Calculated properties

ZrTiSnS6 in R3 by rVV10 (remark: without LO-TO splitting) → highest phonon wavenumber at q = 0 (without LO–TO splitting) 326 cm^-1
ScPb$_{2}$BiO$_{6}$ in P2$_{1}$/c by MACE-MPA-0 (machine-learned potential) (remark: without LO-TO splitting) → highest phonon wavenumber at q = 0 (without LO–TO splitting) 625 cm^-1
Au$_{5}$Ag$_{2}$ in C2/c by PET-MAD-S 1.6 (machine-learned potential) (remark: without LO-TO splitting) → highest phonon wavenumber at q = 0 (without LO–TO splitting) 143 cm^-1
Nb4GaSb2 in I4/mcm by DFT (PBEsol) (remark: without LO-TO splitting) → highest phonon wavenumber at q = 0 (without LO–TO splitting) 331 cm^-1
Ta5NbW6 in Immm by DFT (PBEsol) (remark: without LO-TO splitting) → highest phonon wavenumber at q = 0 (without LO–TO splitting) 237 cm^-1
Fe$_{2}$Al in I4$_{1}$/amd by MEAM (force field) (remark: without LO-TO splitting) → highest phonon wavenumber at q = 0 (without LO–TO splitting) 292 cm^-1
Co5Pt6Cu in Cmmm by r2SCAN meta-GGA (remark: without LO-TO splitting) → highest phonon wavenumber at q = 0 (without LO–TO splitting) 255 cm^-1